Calculated properties

Compound, System, Theory, Remark, Thermochemical threshold energy at 0 K [eV]
gas-phase dissociative ionization e⁻ + SnCl2(OMe2) → SnCl(OMe2)⁺ + Cl + 2 e⁻, -, CCSD(T)//ωB97X-D3(BJ), not checked against measurements, 10.15
gas-phase dissociative electron attachment e⁻ + Cu(nacnac)(PF3) → Cu(PF3)⁻ + nacnac, "nacnac: N,N'-dimethyl-2,4-pentanediiminato", B2GP-PLYP-D3(BJ)//ωB97X-D3(BJ), not checked against measurements; spin-contaminated, 3.65
gas-phase dissociative electron attachment e⁻ + AsMe2(tBu) → AsMe(tBu)⁻ + CH3, -, PBE0-D3(BJ)//ωB97X-D3(BJ), not checked against measurements, 1.94
gas-phase ion-pair formation e⁻ + TaCl3(OiPr)2 → TaCl2(OiPr)2⁺ + Cl⁻ + e⁻, -, B2GP-PLYP-D3(BJ)//ωB97X-D3(BJ), not checked against measurements, 6.13
gas-phase dissociative ionization e⁻ + Si(OMe)3(Me-amd) → Si(OMe)3⁺ + Me-amd + 2 e⁻, "Me-amd: N,N'-dimethylacetamidinato", PBE0-D3(BJ)//ωB97X-D3(BJ), not checked against measurements, 10.36
the gas-phase dissociative ionization e⁻ + Co(NH2)(iPr-amd) → Co(NH2)⁺ + iPr-amd + 2 e⁻, "iPr-amd: N,N'-diisopropylacetamidinato", B2GP-PLYP-D3(BJ)//ωB97X-D3(BJ), not checked against measurements, 11.49